Computed values

compound; system; theory; remark; result
V_O with added N near the a-SiO2/a-InGaZnO4 interface; distance from interface 2 into the amorphous InGaZnO4: 3.1 Å; r2SCAN meta-GGA; "one site in one model; a lower structure may be missing; the passivant doesn't stay bonded at the defect; includes a wider rearrangement of the stack; an unsure charge correction; its depth differs with its charge; not checked against measurements"; "energy gain on capture of a free N atom (positive if bound), Fermi level at the a-InGaZnO4 valence band maximum 5.71 eV; Eb(N) at EF = midgap of a-InGaZnO4 (vs. free N atom, Eb > 0 means bound) 3.44 eV"
V_O with added N near the a-Al2O3/a-InGa3Zn2O8 interface; distance from interface 1 into the amorphous InGa3Zn2O8: 2.6 Å; HISS; "one site in one model; includes a wider rearrangement of the stack; a lower structure may be missing; its depth differs with its charge; not checked against measurements"; "N binding energy at fixed charge state q = +2 (free-atom reference, positive = bound) 2.64 eV; energy gain on capture of a free N atom (positive if bound), Fermi level at the a-InGa3Zn2O8 valence band maximum 2.64 eV"
V_O with added N near the a-Al2O3/a-InGaZnO4 interface; distance from interface 1 into the amorphous InGaZnO4: 1.5 Å; r2SCAN meta-GGA; "one site in one model; a nearby site is lower; a lower state of another sort isn't counted; a lower structure may be missing; the passivant doesn't stay bonded at the defect; includes a wider rearrangement of the stack; its depth differs with its charge; not checked against measurements"; energy gain on capture of a free N atom (positive if bound), Fermi level at the a-InGaZnO4 valence band maximum 5.21 eV
O vacancy with added N near the interface of monoclinic HfO2(001) on amorphous SiO2; distance from interface 1 into the amorphous SiO2: 0.6 Å; HSE06 hybrid DFT; "one site in one model; the defect moves or rebonds away from this site; includes a wider rearrangement of the stack; not checked against measurements"; N binding energy at fixed charge state q = +1 (free-atom reference, positive = bound) 4.62 eV